DFT results

## MgPb3SnTe5 [R3m], R3m order with 21% unlike pairs
HSE06 results
remark: doubtful: it includes the strain energy of another functional's geometry
energy relative to the R3m order with 29% unlike pairs: -1.651 meV/atom